Calculations on a (100)-oriented surface of tetragonal SrTiO3 (space group I4/mcm) (11.1 Å film) with HSE03 yield an electron affinity of 3.3 eV. As measured, SrTiO3 (perovskite, Pm-3m) has an electron affinity of 4.1 eV.
Calculations on Si13C3 (space group Pm) with r2SCAN meta-GGA yield a density of states within about 0.4 eV of the Fermi level of 0.088 states/eV per atom.
Calculations on a (10-10) surface slab of InGaAlAs3 (about 7 Å thick (on the ordered crystal's own axes)) with DFT (PBEsol) yield a calculated smallest direct gap of 0.886 eV.
With MACE-MPA-0 (machine-learned potential), we obtain for Ca substituting for Na in NaHF2 (space group R-3m) (1 in 8) a substitution energy of -1.8 eV.
With DFT (PBEsol), we obtain for a (110)-oriented surface of ordered Ta0.5Nb0.5C (space group P4/mmm) (8.9 Å film) a surface energy of 1.8 J/m2.
Calculations on a (100)-oriented surface of C54 TiSi2 (7.1 Å film) with DFT (PBE) (remark: doubtful: it includes the strain energy of another functional's geometry) yield a surface energy of 2.1 J/m2.
With r2SCAN meta-GGA, we obtain for a (10-11)-oriented surface of hcp Y (space group P6_3/mmc) (8.2 Å film) (remark: doubtful: it includes the strain energy of another functional's geometry) a surface energy of 1.1 J/m2.
With revPBE, we obtain for B2 TaMo a density of states within about 0.4 eV of the Fermi level of 0.733 states/eV per atom.
Calculations on a (001)-oriented surface of PdAu (space group P2/m) (11.5 Å film) with DFT (PBE) yield a work function of 5.3 eV.
With PBE+D3(BJ), we obtain for ordered AlSe0.5S0.5 (space group R3m) a volume of 23 Å³/atom.
Calculations on SnGe2SiO8 (space group Pm) with r²SCAN+rVV10 yield a hole mass (harmonic mean over directions) of 1.358 m_e.
With r2SCAN meta-GGA, we obtain for Hf4C3N (space group Pm-3m) a density of states within about 0.4 eV of the Fermi level of 0.158 states/eV per atom, a highest zone-centre vibration of the computed cell of 598.4 cm⁻¹ and an energy of mixing from HfC and HfN in the Fm-3m structure of -66.22 meV/atom.
With PET-OMat-S (machine-learned potential), we obtain for the neutral V_Co defect in TiNbCo4 (space group F-43m) (24-atom cell, from the pure elements) a defect formation energy of 1.8 eV.
With DFT (PBEsol), we obtain for a neutral Pb vacancy in alpha-PbO2 (space group Pbcn) (24-atom cell) a mean outward shift of the defect site's first shell of neighbours of 0.089 Å and a largest shift of a host atom of 0.407 Å.
Calculations on Rb2SnF6 (space group P-3m1) with SevenNet-l3i5 (machine-learned potential) yield an energy of formation of -2.8 eV/atom.
Calculations on a (001) surface slab of SiO2 (about 9 Å thick, with S for the outermost O) with HSE06@PBE yield an electron affinity of 3.7 eV.